According to DFT-PBEsol, V substituting for Ta in Ta4AlS8 in F-43m (6.25% V) has an a of 9.862 angstrom, an average nearest-neighbor distance at the 9-coordinate dopant site of 2.576 angstrom and a ΔV/V (per-atom volumes) of -0.613 %.
According to DFT-r2SCAN, Cs2HfBr5I in I4mm has a hole effective mass m_h* harmonically averaged over directions of 0.974 m₀, an isotropic shear modulus μ (Hill approximation) of 6.12 GPa, a polycrystalline Young's modulus (Hill) of 15.45 GPa, an elastic stiffness constant C11 of 19.82 GPa, an elastic stiffness constant C12 of 4.85 GPa and an elastic stiffness constant C13 of 8.04 GPa.
According to DFT-r2SCAN, Sr_La in orthorhombic GaPt3La2Si4 in C222, #21 (substitution level 1/6) has a DOS within ~0.4 eV of E_F of 0.321 states/eV per atom.
At the DFT-r2SCAN level, the (11-20) face of hexagonal Sc2GeN in P6_3/mmc, #194 (8.0 Å thick layer) shows an average nearest-neighbor distance of 2.266 angstrom, a slab thickness d between the centres of the outermost atoms of 6.507 angstrom and a min. internuclear distance of 2.062 angstrom.
At the DFT (LDA) level, a 2D sheet of monoclinic PtHfSe3Te in C2/m, #12 (2 monolayers) shows a DOS within ~0.2 eV of E_F of 0.253 states/eV per atom.
At the DFT (LDA) level, the (101) surface of Zr2Ge in I4/mcm (10.4 Å film) (remark: doubtful: it includes the strain energy of another functional's geometry) shows a surface formation energy of 2.21 J/m².
According to DFT-PBEsol, tetragonal CdK2GeSe4 in I-4, #82 has a CBM effective mass of 0.26 m₀.
At the r2SCAN+D3(BJ) level, Se substituting for F (site 5 of 6) in AuAs2F12 in P-1 (1 in 24) shows a DOS within ~0.4 eV of E_F of 0.142 states/eV per atom.